Simulation summary

1. NiAuIn4 (P4/mmm): r²SCAN a-axis lattice constant 4.450 angstrom, cell length c 6.504 angstrom, mass per unit volume 9.217 g/cm^3, mean nearest-neighbour distance 2.708 angstrom
2. CaLa2Pd3 (P4/mmm): r²SCAN a-axis lattice constant 3.631 angstrom, cell length c 10.83 angstrom, mass per unit volume 7.409 g/cm^3, mean nearest-neighbour distance 3.116 angstrom, mean bond length at the Pd site for 8-fold coordination 3.139 angstrom